Computed values

Formula & Case & Theory & Remark & E_seg relative to the same defect in bulk TiSi2 (negative = bound) [eV] \\
\hline
diffusion of the Si self-interstitial along the coincidence interface of C54 TiSi2(001) with Si-terminated 3C-SiC(111) & 3:7 surface cell match, 10.7° rotation, SiC strained by 1.6% and 1%, a < b < c setting & DFT (r2SCAN) & this method missed its lab check; an idealized interface; may depend on the cell's width & -0.70 \\
diffusion of the Si self-interstitial along the coincidence interface of C54 TiSi2(001) with bcc Ta(110) & matched at 6:15 surface cells, rotated by 10.7°, Ta strained by 1.6% and 0.2%, with a the shortest axis and c the longest & DFT (r2SCAN) & this method missed its lab check; an idealized interface; metastable, as the host can rebuild around the defect & -1.77 \\
diffusion of the Si vacancy along the coincidence interface of C54 TiSi2(001) with Ru(0001) & matched at 1:3 surface cells, rotated by 29.9°, Ru strained by 2% and 1.4%, with a the shortest axis and c the longest & DFT (PBEsol) & the same calculation in r2SCAN missed its lab check; an idealized interface & -0.58 \\
diffusion of the Si self-interstitial along the (113) twin boundary in C54 TiSi2 & axes labelled shortest to longest as a, b, c & RPBE & not checked against measurements; may depend on the cell's width & -1.79 \\